## interstitial H near the interface of GeO2 on Ge(111), 6.2 Å into the Ge from interface 1, bonded to 2 Ge at charge +1, bonded to 1 Ge at charge -1
hybrid DFT (HSE06) results
remark: one site in one model; a metastable level; this method missed its lab check
vertical transition level relative to the Ge valence band maximum, q = +1 → 0: 0.57 eV
Franck-Condon relaxation energy in charge state 0 after the vertical transition from +1: 0.06 eV
vertical transition level relative to the Ge valence band maximum, q = 0 → +1: 0.45 eV
Franck-Condon relaxation energy in charge state +1 after the vertical transition from 0: 0.06 eV
ΔQ (+1/0): 1.7 amu^½ Å